r²SCAN run on CSc2 in #194 finished: Sc 3d contribution to N(E_F) in states per eV per Sc atom = 0.56, C 2p contribution to N(E_F) in states per eV per C atom = 0.037
r²SCAN run on Cu2GaPd4Sr in #166 finished: Sr 4d contribution to N(E_F) in states per eV per Sr atom = 0.20, Pd 4d contribution to N(E_F) in states per eV per Pd atom = 0.14, Cu 3d contribution to N(E_F) in states per eV per Cu atom = 0.082, Ga 4s contribution to N(E_F) in states per eV per Ga atom = 0.082, Ga 4p contribution to N(E_F) in states per eV per Ga atom = 0.32
r²SCAN run on Tb2Mn3Cu9P7 in P-6 finished: Tb 5d contribution to N(E_F) in states per eV per Tb atom = 0.13, Mn 3d contribution to N(E_F) in states per eV per Mn atom = 0.12, Cu 3d contribution to N(E_F) in states per eV per Cu atom = 0.033, P 3p contribution to N(E_F) in states per eV per P atom = 0.088
r2SCAN+rVV10 run on EuRbS2 in #166 finished: Eu 5d contribution to N(E_F) in states per eV per Eu atom = 0.034, Eu 4f contribution to N(E_F) in states per eV per Eu atom = 1.76, S 3p contribution to N(E_F) in states per eV per S atom = 0.40
r²SCAN run on AgRhSr2 in #123 finished: Sr 4d contribution to N(E_F) in states per eV per Sr atom = 0.27, Rh 4d contribution to N(E_F) in states per eV per Rh atom = 0.28, Ag 4d contribution to N(E_F) in states per eV per Ag atom = 0.009
r²SCAN run on Fe3Ni2Ir4 in C2/m finished: Fe 3d contribution to N(E_F) in states per eV per Fe atom = 0.61, Ni 3d contribution to N(E_F) in states per eV per Ni atom = 0.88, Ir 5d contribution to N(E_F) in states per eV per Ir atom = 0.79
r²SCAN run on Au2LaMgZn in #119 finished: La 5d contribution to N(E_F) in states per eV per La atom = 1.07, La 4f contribution to N(E_F) in states per eV per La atom = 0.14, Au 5d contribution to N(E_F) in states per eV per Au atom = 0.065, Zn 3d contribution to N(E_F) in states per eV per Zn atom = 0.006
r²SCAN run on As3La2Rh4Y in #115 finished: La 5d contribution to N(E_F) in states per eV per La atom = 0.62, La 4f contribution to N(E_F) in states per eV per La atom = 0.076, Y 4d contribution to N(E_F) in states per eV per Y atom = 0.54, Rh 4d contribution to N(E_F) in states per eV per Rh atom = 0.54, As 4s contribution to N(E_F) in states per eV per As atom = 0.016, As 4p contribution to N(E_F) in states per eV per As atom = 0.23